{"compound": "Al3Fe5", "space_group": "Im-3m", "method": "HSE", "mean density of states in a window of roughly ±0.2 eV centred on EF [states/eV per atom]": 0.218, "spin polarization near the Fermi level [%]": 4.36, "largest single-site spin moment (m_max) [μ_B]": 3.020}
{"compound": "HfNbF6", "space_group": "Fm-3m", "system": "+1% biaxial strain in the (111) plane", "method": "GGA-PBEsol", "mean density of states in a window of roughly ±0.2 eV centred on EF [states/eV per atom]": 1.220, "total energy per atom referenced to zero strain [meV per atom]": -0.081, "direction-averaged in-plane stress σip (positive for tension) [GPa]": -0.055}
{"compound": "Ta2Nb7", "space_group": "C2/m", "system": "at 8 GPa", "method": "HSE12s", "mean density of states in a window of roughly ±0.2 eV centred on EF [states/eV per atom]": 1.131}
{"compound": "Al2Fe2Si", "space_group": "P-3m1", "method": "GGA-PBEsol", "mean density of states in a window of roughly ±0.2 eV centred on EF [states/eV per atom]": 0.803, "polycrystalline shear modulus in the Voigt-Reuss-Hill approximation [GPa]": 80.29, "modulus of elasticity (Hill average) [GPa]": 208.2, "C11 [GPa]": 287.1, "C12 [GPa]": 156.7, "C13 [GPa]": 82.33}